PBEsol run on In7Sn (P-6m2) finished: theoretical band gap = 0.00 eV